Calculations on VS3 in Cmcm (on the lattice of NbS3) with rVV10 yield a DOS near EF (about ±0.2 eV) of 0.370 states/eV per atom, a spin polarisation of the electronic states near the Fermi level of 98.26 % and a maximum local spin moment of 1.045 μB.

Calculations on Y3Pd2Al intermetallic in P4/mmm, #123 with DFT-HSE06 yield a DOS near EF (about ±0.2 eV) of 0.501 states/eV per atom.

With DFT-PBEsol, we obtain for antiperovskite Lu3AlC in Pm-3m a DOS near EF (about ±0.2 eV) of 0.216 states/eV per atom.

With DFT-PBEsol, we obtain for TiP-type HfAs (+1% equibiaxial strain in (0001)) a DOS near EF (about ±0.2 eV) of 0.286 states/eV per atom, a strain energy Es of 2.078 meV/atom and a mean in-plane normal stress in the tension-positive convention of 1.731 GPa.

Calculations on NbCu2 intermetallic in I4/mmm, #139 with optB88-vdW yield a DOS near EF (about ±0.2 eV) of 0.734 states/eV per atom and an average electron speed at the Fermi level of 5.457 10⁵ m/s.

Calculations on TaSe2 in R-3m (-0.8% biaxial strain in the (0001) plane) with optB88-vdW yield a DOS near EF (about ±0.2 eV) of 0.549 states/eV per atom and an average electron speed at the Fermi level of 4.917 10⁵ m/s.

Calculations on Ti3Ni2Si3Ge in Cm, #8 (keeping the Hf3Ni2Si3Ge lattice) with DFT-PBEsol yield a DOS near EF (about ±0.2 eV) of 0.572 states/eV per atom.

Calculations on In2SnN (indium tin nitride) in P63/mmc, #194 with DFT (LDA) yield a DOS near EF (about ±0.2 eV) of 0.449 states/eV per atom.

Calculations on PtNb2S4Se2 in C2/m, #12 with HSE06+D3(BJ) yield a DOS near EF (about ±0.2 eV) of 0.133 states/eV per atom.

Calculations on Pt3In in I4/mmm (+0.8% uniaxial strain along [110]) with DFT-PBEsol yield a DOS near EF (about ±0.2 eV) of 0.886 states/eV per atom, an average electron speed at the Fermi level of 3.342 10⁵ m/s, a strain energy Es of 0.462 meV/atom and a uniaxial stress (+ tensile, − compressive) of 1.118 GPa.

Calculations on 1T-vanadium(IV) sulfide (-0.5% equibiaxial strain in (10-10)) with rev-vdW-DF2 yield a DOS near EF (about ±0.2 eV) of 0.719 states/eV per atom, an average electron speed at the Fermi level of 3.205 10⁵ m/s, a strain energy Es of 0.413 meV/atom and a mean in-plane normal stress in the tension-positive convention of -0.656 GPa.

Calculations on SmSF in P4/nmm with PBEsol+SOC yield a DOS near EF (about ±0.2 eV) of 2.530 states/eV per atom, a maximum local spin moment of 5.072 μB and a largest single-atom μ_orb (magnitude) of 2.191 μB.

With DFT-r2SCAN, we obtain for Nb4GaC2 (niobium gallium carbide) in R-3m, #166 a DOS near EF (about ±0.2 eV) of 0.402 states/eV per atom.

Calculations on InGa2BSb4 in R3m, #160 (at 2 gigapascals) with DFT-PBEsol yield a DOS near EF (about ±0.2 eV) of 0.091 states/eV per atom.

With MS-B86bl, we obtain for Lu4AsTe3 in Cmmm, #65 (at 1 gigapascals) a DOS near EF (about ±0.2 eV) of 0.379 states/eV per atom.

Calculations on PtNi6Ge in P-6m2 (spins alternating (0001) planes) with DFT (LDA) yield a DOS near EF (about ±0.2 eV) of 1.627 states/eV per atom, a spin polarisation of the electronic states near the Fermi level of -25.52 %, a maximum local spin moment of 0.215 μB and an E − E(FM start) of 0.00 meV per Ni atom.